* 2D heterostructure MoTeS/PtTe2: r²SCAN+rVV10 (remark: unreliable, as it has next to no gap) binding energy between the layers 16.7 meV/Å^2, d_int 3.51 Å, interface dipole potential step 0.306 eV